Computed values

- hydroxylated ZrO2(-111) in the monoclinic phase, with 4.5 bridging OH/nm², reaction [C2H3O2]* + Zr(NMe2)4 → NMe2* + [C2H3O2]Zr(NMe2)3* (Zr(NMe2)4 = tetrakis(dimethylamido)zirconium) at a full inhibitor layer of acetic acid (bound by AcOH + OH* → C2H3O2* + H2O; 4.5 per nm²), less one molecule per cell,, cell footprint 1.33 nm²: rev-vdW-DF2//r2SCAN+rVV10 (remark: not checked against measurements; in the adsorbed product the ligand only bridges to the surface) reaction energy from the separated reactants to the adsorbed products -0.29 eV
- adsorbed cyclo[CH2CH2CH2CH2CH] on the Si-terminated IrSi(011) surface (axes b < a < c): rev-vdW-DF2 q_Bader(ads) -0.60 e, work function change upon adsorption at one adsorbate per 1.57 nm² -0.25 eV, highest unscaled harmonic adsorbate frequency ω_max 2986 1/cm
- substitutional Cl at the O site in a-InGaZnO with In:Ga:Zn = 1:1:2, O site, original bond lengths Zn–O 1.98 Å, In–O 2.11 Å, Zn–O 2.13 Å, In–O 2.21 Å, EF at the CBM, referenced to ½Cl2 and ½O2: DD-PBE0 (remark: a learned potential made the glass; not checked against measurements; one site in one model) formation energy of the defect in the +1 charge state 2.26 eV, formation energy of the defect in the -1 charge state 4.33 eV
- amorphous InGaZnO4, Ga atom (neighbours O at 1.81, 1.83, 1.89 and 1.89 Å; nearest metal In at 2.98 Å; 2.45 Å from the defect) at an O vacancy (charge +2; the missing O was bonded to 2 In and 1 Zn; nearest metals In at 2.2 Å, Ga at 2.4 Å, Zn at 2.7 Å, Ga at 3.0 Å and In at 3.0 Å): r2SCAN (remark: not checked against measurements; a learned potential made the glass; without the cell's charged background, about 0.2 eV higher per unit of positive charge; with the core hole its sign may differ) initial-state contribution to the Ga 1s binding energy shift from the average over Ga atoms in the defect-free film -0.11 eV, ΔEB(Ga 1s, initial state) with respect to the same site in the defect-free cell -0.49 eV
- the gas-phase ion-pair formation e⁻ + Et2S → CH3CH2S⁻ + C2H5⁺ + e⁻, parent molecule: diethyl sulfide: r2SCAN-D4//ωB97X-D3(BJ) (remark: not checked against measurements) 0 K thermochemical threshold energy 9.26 eV
- RuO4 on an otherwise clean Ta(110) surface, coverage 0.81 per nm², reacted: split into RuO (on Ta) and 3 × O (on Ta), 3 Ru-O bonds opened: vdW-DF2 d_min(Ru_ads-Ta_surf) 2.44 Å
- hydroxylated anatase TiO2(001) surface with a terminal OH density of 4.7 nm⁻², reaction OH* + EtSH → SEt* + H2O (surface group's replacement), cell cross-section 1.28 nm² parallel to the surface: transition-state theory on rev-vdW-DF2//r2SCAN+rVV10 (remark: not checked against measurements; the barrier may be largely the molecule's release from another site; the products lie above the transition state) log₁₀ of the rate of crossing the barrier from the gas, per free site, in s⁻¹, at p = 1 Torr and T = 100 °C -2.7, log₁₀ of the rate of crossing the barrier from the gas, per free site, in s⁻¹, at p = 1 Torr and T = 200 °C -2.0, log₁₀ of the rate of crossing the barrier from the gas, per free site, in s⁻¹, at p = 1 Torr and T = 300 °C -1.5, log₁₀ of the rate of crossing the barrier from the gas, per free site, in s⁻¹, at p = 1 Torr and T = 400 °C -1.1, log10 k (s⁻¹) for barrier crossing from the adsorbed state, 100 °C 2.7, log10 k (s⁻¹) for barrier crossing from the adsorbed state, 200 °C 4.8
- Mg(EtCp)2 adsorbed on hydroxylated α-Al2O3(0001), with 15.3 bridging OH per nm², molecular adsorbate, areal density 0.73 nm⁻²: rev-vdW-DF2//r2SCAN+rVV10 (remark: not checked against measurements; partly dissociated, with a bond stretched by over 18%) Ead (negative values indicate attraction to the surface) -1.13 eV
- (2×2)-O_fcc/Ir(111) at θ_O = 0.25, N atom (bonded to 2 N, and to Ir of the surface) of intact adsorbed benzotriazole, surface coverage 0.98 nm⁻²: RPBE ΔSCF on r2SCAN+rVV10 geometries (remark: its lab check passed, but had no case like this) BE(N 1s) relative to the Fermi edge with single-line experimental calibration 400.68 eV
- transition state of the gas-phase ligand exchange Ir(acac)(cod) + AlH3 → IrH(cod) + AlH2(acac), singlet path, step 2 of 2; acac: acetylacetonate, cod: 1,5-cyclooctadiene: ωB97X-D3(BJ) distance between the Al and O atoms that become bonded in the reaction 1.76 Å, MBO(Al–O) for the bond formed during the reaction 0.96
- OH adlayer on the Si-terminated C54 TiSi2(111) surface, 1.36 nm² of surface per periodic cell: r2SCAN+rVV10//rev-vdW-DF2 (remark: not checked against measurements; the surface itself rearranges; at best metastable in rev-vdW-DF2; lies above a mixture of thinner and denser layers in rev-vdW-DF2; may be far too high, as forms that rebuild the surface were set aside) adlayer formation energy per adsorbate at 16.1/nm², with gaseous H2O and H2 as reference states -1.05 eV
- SrRuO3/t-BaTiO3 (P4mm)/SrRuO3 (001) junction with RuO2-terminated electrodes at zero bias (short circuit), tFE = 25 cation layers, BaO-terminated, cubic perovskite SrRuO3 strained to the FE lattice, sharp interfaces, single domain: PBEsol on r2SCAN+rVV10 geometries (remark: not checked against measurements; sensitive to spin; a band edge is near the Fermi level in r2SCAN+rVV10, so carriers may spill into the film) electric field in the film perpendicular to the interfaces (positive in the polarisation direction) -1.7 MV/cm
- monoclinic hafnia (P21/c, #14), (H_i + N_i) complex, spin state with total moment 1 μB for defect charge +1 and 0 μB for defect charge 0, metastable form of the defect at charge 0: DD-r2SCAN + one-dimensional multiphonon theory with HSE06 coupling (remark: one charge is never the lowest (negative U); other routes probably dominate; such values missed their lab check badly, and real capture can be far faster) electron capture cross-section σn at 300 K via direct multiphonon emission, defect charge q = +1 before capture 7.4e-24 cm²
- bimolecular gas-phase exchange MoO2I2 + Zn(C2H5)2 → MoO2(C2H5)I + Zn(C2H5)I: ωB97M-V//ωB97X-D3(BJ) (remark: not checked against measurements) enthalpy of reaction at 298 K -72.1 kJ mol⁻¹, Gibbs free energy of the products relative to the reactants at 100 °C and 1 bar -74.5 kJ mol⁻¹, Gibbs free energy of the products relative to the reactants at 200 °C and 1 bar -75.3 kJ mol⁻¹, Gibbs free energy of the products relative to the reactants at 300 °C and 1 bar -76.0 kJ mol⁻¹, Gibbs free energy of the products relative to the reactants at 400 °C and 1 bar -76.8 kJ mol⁻¹
- gaseous SiBrI2, name: bromodiiodosilyl radical: binary-encounter-Bethe (BEB) theory on Hartree-Fock orbitals with an ωB97M-V threshold (remark: not checked against measurements) total electron impact ionisation cross-section at 70 eV 16.8 Å², total electron impact ionisation cross-section at 100 eV 15.4 Å², total electron impact ionisation cross-section at 200 eV 11.2 Å², total electron impact ionisation cross-section at 500 eV 6.12 Å², total electron impact ionisation cross-section at 1000 eV 3.61 Å²
- Cu2O(100) with 5.6 bridging OH per nm² (a model of copper's native oxide), reaction O-H* + hexyne → O-(hexyne·H)* (hexyne = 3-hexyne), 1.43 nm² cell: optB88-vdW//r2SCAN+rVV10 (remark: not checked against measurements) reaction energy from the separated reactants to the adsorbed products -1.40 eV
- amorphous SiO2 with 4.1 OH groups per square nanometer, reaction O-H* + SiH3(NEt2) → O-SiH3* + HNEt2 (first ligand exchange), cell cross-section 1.45 nm² parallel to the surface: transition-state theory on ωB97M-V//r2SCAN+rVV10 (remark: r2SCAN+rVV10 missed its lab check on barriers; one patch of a glass that a learned potential made; the products lie above the transition state) lg(k/s⁻¹), intermediate → TS, at 100 °C 9.2, lg(k/s⁻¹), intermediate → TS, at 200 °C 9.8, lg(k/s⁻¹), intermediate → TS, at 300 °C 10.2, lg(k/s⁻¹), intermediate → TS, at 400 °C 10.5
- NbN (niobium mononitride) (P-6m2, #187), vacancy-mediated Cu diffusion, Nb-site substitutional–vacancy pair, vacancy also on the Nb site: r2SCAN (remark: not checked against measurements) vacancy–solute binding energy, positive for attraction 0.47 eV
- As dangling bond backed by one As atom, one Ga atom and one In atom near the Al2O3 interface with the As-terminated (001) face of In0.5Ga0.5As, 1.4 Å into the In0.5Ga0.5As from interface 2, the lower As-terminated (001) face of In0.5Ga0.5As against Al2O3, total charge 0, reaction: among the atoms of As• + HCl, a step that breaks As-H and forms As-H: r2SCAN + harmonic transition-state theory (remark: one path at one site in one model; a more direct path may be much lower; only H's modes are counted; no tunnelling; not checked against measurements) H/D KIE for the forward step at 125 °C 1.3, H/D KIE for the forward step at 400 °C 1.3, kinetic isotope effect on the reverse rate constant, kH/kD, at 125 °C 1.3, kinetic isotope effect on the reverse rate constant, kH/kD, at 400 °C 1.3
- amorphous Ga2O3, O atom (bonded to 3 Ga; 2.94 Å from the defect) at an O vacancy holding one H (charge -1; as H on metal; the missing O was bonded to 3 Ga; nearest metals Ga at 1.5 Å, Ga at 1.7 Å, Ga at 2.2 Å, Ga at 2.9 Å and Ga at 3.4 Å): HSE06 on r2SCAN geometries (remark: such values missed their lab check; a learned potential made the glass; metals trap two of the electrons, and in HSE06 such forms are almost never as stable as charge +1; includes a lasting rearrangement of the glass) C_Q (e²qQ/h) of ¹⁷O 5.80 MHz
- gas-phase reaction AlH2(NEtMe) → AlH2 + NEtMe: ωB97M-V//PBE0-D3(BJ) in PySCF (remark: not checked against measurements) bond dissociation enthalpy (BDE) at 298 K 401.1 kJ mol⁻¹
- the gas-phase dissociation AlH(OMe)2 → Al(OMe)2 + H: CCSD(T)//ωB97X-D3(BJ) (remark: not checked against measurements) ΔE_diss(0 K) 3.68 eV
- dangling bond on a Ge atom back-bonded to three Ge atoms, with F added, near the interface between Al2O3 and Ge(001), top interface Al2O3/Ge(001), no. 1, 0.3 Å on the Ge side: HSE06 (remark: one site in one model; includes a wider rearrangement of the stack; the site was built around H, so may be tight; a lower structure may be missing; the passivant also bonds to other atoms; not checked against measurements) binding energy Eb with respect to a free F atom (EF at the Ge VBM, Eb > 0 if bound) 3.54 eV, Eb vs. free F atom (EF at Ge midgap, positive if bound) 3.87 eV, BE relative to gas-phase atomic F (EC − EF = 0 in Ge, positive = favorable binding) 4.21 eV
- gas-phase reaction BHCl2 → BHCl + Cl: r2SCAN-D4//PBE0-D3(BJ) (remark: not checked against measurements) reaction enthalpy at 298 K 498.5 kJ mol⁻¹